Q: What does r2SCAN give for a Zr atom occupying a La lattice site (Zr_La) in SnLaMg (P-62m, No. 189) (on 1 of 9 sublattice sites)?
A: The density of states within about 0.4 eV of the Fermi level is 0.719 states/eV per atom.